* the Σ57 (774)[1-10] symmetric tilt grain boundary in bcc Mo: r²SCAN + Landauer transport (remark: this method missed its lab check) specific resistance 0.922 fΩ m², mean reflection coefficient for electrons 52.6 %, Landauer conductance per unit cross-sectional area 0.5700 ×10¹⁵ S/m²
* the Σ5 (210)[001] symmetric tilt grain boundary in rock-salt TiC: r²SCAN + Landauer transport (remark: this method missed its lab check on pure metals' clean boundaries; may not be converged) specific resistance 12.4 fΩ m², mean reflection coefficient for electrons 79.8 %, Landauer conductance per unit cross-sectional area 0.06420 ×10¹⁵ S/m²
* the Σ67 (972)[-111] symmetric tilt grain boundary in bcc W: PBEsol + Landauer transport (remark: the same calculation in r2SCAN missed its lab check) specific resistance 1.19 fΩ m², mean reflection coefficient for electrons 51.8 %, Landauer conductance per unit cross-sectional area 0.4356 ×10¹⁵ S/m²
* Σ3 (11-1)/(-1-15) asymmetric tilt boundary about [1-10] in CsCl-type RuAl: LAK + Landauer transport (remark: the same calculation in r2SCAN missed its lab check on pure metals' clean boundaries) specific resistance 1.17 fΩ m², average reflection probability R for electrons incident from the (11-1) grain 62.4 %, average reflection probability R for electrons incident from the (-1-15) grain 59.6 %, Landauer conductance per unit cross-sectional area 0.5221 ×10¹⁵ S/m²